compound, system, method, remark, result
gaseous GaCl3(CO), name: carbonyltrichlorogallium, ωB97M-V without VV10//ωB97X-D3(BJ), -, electric dipole moment 2.76 D
"H2S adsorbed on Co(0001), with a full layer of H in fcc hollows", "coverage 1.19 per nm², intact", r2SCAN+rVV10, not checked against measurements, E_ad (negative values indicate attraction to the surface) -0.19 eV